Computed values

DFT (r2SCAN) predicts that the Ba24Zr5ReO36(11-20) surface in No. 147 has a surface energy γ of 0.65 J/m².
DFT (r2SCAN) predicts that the Ga3Ir(NO2)4(NO3)16(01-1) surface in No. 1 has a surface energy γ of 0.04 J/m².
DFT (r2SCAN) predicts that the InZr3N2(10-11) surface in No. 194 has a surface energy γ of 1.66 J/m².
DFT (r2SCAN) predicts that the Sc3InN2(10-11) surface in No. 194 has a surface energy γ of 1.49 J/m².